With DFT-PBEsol, we obtain for Mg2Zn3S3O2 (space group No. 1) a bulk elastic modulus of 89 GPa.
With DFT-PBEsol, we obtain for ZrNb2VN4 (space group Imm2) a bulk elastic modulus of 312 GPa.
With MACE-MPA-0 (machine-learned potential), we obtain for ScRhPt2 (space group No. 12) a bulk elastic modulus of 185 GPa.
Calculations on B7N4P3 (space group No. 44) with DFT-PBEsol yield a bulk elastic modulus of 252 GPa.
Calculations on MoAlN2 (space group No. 156) with SevenNet-l3i5 (machine-learned potential) yield a bulk elastic modulus of 220 GPa.
Calculations on Rh4Ni (space group R-3m) with DFT-r2SCAN yield a bulk elastic modulus of 262 GPa.
Calculations on Ta6Cu3Pd (space group Amm2) with PET-MAD-S 1.6 (machine-learned potential) yield a bulk elastic modulus of 172 GPa.
With PET-MAD-S 1.6 (machine-learned potential), we obtain for Sn2Si5C6Ge (space group No. 160) a bulk elastic modulus of 165 GPa.
With MACE-MPA-0 (machine-learned potential), we obtain for Co5Ag2Cu (space group No. 156) a bulk elastic modulus of 141 GPa.
With DFT-PBEsol, we obtain for VPt5Ni6 (space group No. 71) a bulk elastic modulus of 258 GPa.
With DFT-PBEsol, we obtain for Ga3AlP2NAs (space group No. 6) a bulk elastic modulus of 91 GPa.
Calculations on Ba2Zn2PAsO (space group No. 8) with SevenNet-l3i5 (machine-learned potential) yield a bulk elastic modulus of 44 GPa.
With DFT-PBEsol, we obtain for MgYAg2 (space group No. 123) a bulk elastic modulus of 70 GPa.
With SevenNet-l3i5 (machine-learned potential), we obtain for MgCdSSe (space group Pm) a bulk elastic modulus of 47 GPa.
With PET-MAD-S 1.6 (machine-learned potential), we obtain for ZrRh3Zn2 (space group No. 164) a bulk elastic modulus of 176 GPa.
Calculations on Cu2RhSe4 (space group No. 10) with DFT-PBEsol yield a bulk elastic modulus of 99 GPa.